{"formula": "Li2PbCeBr8", "sg": "P-1", "xc": "r2SCAN+rVV10", "field gradient Vzz (Li) [×10²¹ V/m²]": 0.073, "field gradient's asymmetry (Li)": 0.68, "quadrupole coupling size (Li) [MHz]": 0.071, "highest NQR line (Li) [MHz]": 0.038, "field gradient Vzz (Pb) [×10²¹ V/m²]": -16.9, "field gradient's asymmetry (Pb)": 0.77}
{"formula": "Mg4RhZn", "sg": "I4/mcm", "xc": "DFT (r2SCAN)", "field gradient Vzz (Mg) [×10²¹ V/m²]": 1.98, "field gradient's asymmetry (Mg)": 0.98, "quadrupole coupling size (Mg) [MHz]": 9.53, "highest NQR line (Mg) [MHz]": 2.53, "field gradient Vzz (Rh) [×10²¹ V/m²]": -5.42, "field gradient's asymmetry (Rh)": 0.00}